DFT results

Within r2SCAN, AgZn2GaSe4 (space group Pm) is found to have a lattice constant a of 6.748 Å, a lattice constant b of 4.000 Å and a lattice constant c of 7.108 Å.
Within mBEEF, La2Pd2AlGa3Ge2 (space group C2) is found to have a density of states within about 0.4 eV of the Fermi level of 0.267 states/eV per atom.
Within PET-OMat-S (machine-learned potential), the AlB2-type TaB2(11-20) surface (6.2 Å film) is found to have a surface energy of 2.52 J/m2.
Within r2SCAN, a neutral As antisite on the Sb site (As_{Sb}) (next to 1 Al and 3 Ga) in Ga5Al2As3Sb4 (space group Imm2) (28-atom cell, from the pure elements) is found to have a defect formation energy of -0.48 eV.
Within HSE06, Rh5Pt4 (space group I4/mmm) is found to have a calculated band gap of 0.00 eV.
the Ba2Pb(001) surface (space group Pnma) (5.3 Å film) was studied in r2SCAN+rVV10, where its work function equals 1.96 eV.
The neutral Li interstitial (Li_{i}) in SnGeSiO6 (space group P312) (27-atom cell, from the pure elements) was studied in HSE06 (remark: doubtful: it includes the strain energy of another functional's geometry), where its defect formation energy equals 0.28 eV.
The (10-11) surface of MgPt3Ga3 (space group R-3) (11.0 Å film) was studied in r2SCAN+SOC, where its work function equals 4.59 eV.
Within PBEsol, Rh5Ge3 (space group Pbam) is found to have a volume of 13.9 Å³/atom.
Re on the Ti site (Re_{Ti}) in L21 TiCu2Al (1 in 8) was studied in r2SCAN, where its density of states within about 0.4 eV of the Fermi level equals 0.497 states/eV per atom.
Within HSEsol, the (010) surface of Hg2ZnS3 (space group Cmc21) (3.5 Å film) is found to have a calculated smallest direct gap of 2.270 eV.
Ba2MgSeO6 (space group Fm-3m) was studied in r2SCAN, where its mean electron mass equals 0.33 m_e.
Within TASK, the WGe2(101) surface (space group I4/mmm) (12.3 Å film) is found to have a calculated band gap of 0.00 eV.
Pb on the In site (Pb_{In}) in ScZrIn (space group P63/mmc) (1 in 12) was studied in PET-OMAD-S (machine-learned potential), where its substitution energy equals -0.14 eV.
A neutral H interstitial in Hf2Ir5Pt (space group Pbam) (32-atom cell, from the pure elements) was studied in PET-MAD-S 1.6 (machine-learned potential), where its defect formation energy equals 0.24 eV.
Within HSE06, the (110) surface of CaAgGa4 (space group C2/m) (10.2 Å film) (remark: doubtful: it includes the strain energy of another functional's geometry) is found to have a surface energy of 0.67 J/m2.
Within r2SCAN-L, a neutral Sb monovacancy (V_{Sb}) (site 2 of 2) in Bi2Sb2STe5 (space group Cm) (30-atom cell, from the pure elements) (remark: doubtful: it includes the strain energy of another functional's geometry) is found to have a defect formation energy of 1.74 eV.
A neutral Zn antisite on the W site (Zn_{W}) (site 1 of 3) in MgZn3W4O16 (space group P2) (24-atom cell, from the pure elements) was studied in LDA (remark: doubtful: it includes the strain energy of another functional's geometry), where its defect formation energy equals 11.22 eV.
Within HSE06, a neutral Al vacancy (site 2 of 3) in CoPtNi3Al3 (space group Pm) (24-atom cell, from the pure elements) (remark: doubtful: it includes the strain energy of another functional's geometry) is found to have a defect formation energy of 3.48 eV.
Within HSEsol, the (100) surface of Ti2Nb3Ru5 (space group C2/m) (12.9 Å film) is found to have a density of states within about 0.2 eV of the Fermi level of 0.520 states/eV per atom.
As on the S site (As_{S}) (site 1 of 3) in monoclinic Ga2S3 (1 in 24) was studied in r2SCAN+D4, where its substitution energy equals 2.12 eV.
Te on the Se site (Te_{Se}) (site 2 of 2) in W3ReS4Se4 (space group Pmm2) (1 in 8) was studied in rVV10, where its density of states within about 0.4 eV of the Fermi level equals 0.250 states/eV per atom, its spin polarisation near the Fermi level equals 3.99 %, its net spin moment of the cell equals 0.467 μB and its largest spin moment on one atom equals 0.169 μB.
Within r2SCAN, vanadium on the Ga site in rock salt GaN (1 in 16) is found to have a net spin moment of the cell of 1.987 μB and a largest spin moment on one atom of 1.706 μB.
Within r2SCAN, B on the C site (B_{C}) (site 2 of 2) in Ti4C3O (space group Cmmm) (1 in 12) is found to have a substitution energy of 0.99 eV.
Within HSE06, Sc4Pt2AuAg (space group R-3m) (remark: doubtful: it includes the strain energy of another functional's geometry) is found to have an energy of formation of -0.99 eV/atom.
A neutral La antisite on the Pt site (La_{Pt}) in La3Pt2Si4 (space group C2/m) (27-atom cell) was studied in OFR2, where its density of states within about 0.4 eV of the Fermi level equals 0.561 states/eV per atom.
Within r2SCAN+SOC, the Li2MgIn(110) surface (space group Fm-3m) (11.7 Å film) (remark: doubtful: it includes the strain energy of another functional's geometry) is found to have a surface energy of 0.70 J/m2.
In3Ga3P2As4 (space group Pm) was studied in optPBE-vdW, where its volume equals 25.9 Å³/atom.
Mo3SeS3Te2 (space group Cm) was studied in r2SCAN+rVV10, where its volume equals 20.7 Å³/atom.
SrCuNiF6 (space group C2) was studied in MACE-MPA-0 (machine-learned potential), where its shear modulus (Hill average) equals 24.56 GPa, its Young's modulus (Hill average) equals 64.24 GPa, its Poisson's ratio (Hill average) equals 0.308, its longitudinal speed of sound in a polycrystal equals 4.659 km/s, its transverse speed of sound in a polycrystal equals 2.456 km/s and its elastic Debye temperature equals 333.9 K.
the CoAlGe(100) surface (space group P4/nmm) (9.7 Å film) was studied in PBEsol, where its density of states within about 0.2 eV of the Fermi level equals 0.549 states/eV per atom and its largest spin moment on one atom equals 0.000 μB.
Within LDA, a 2D slab of Pd3NiSe8 (space group C2/m) (1 layer) is found to have an ionization energy of 5.48 eV.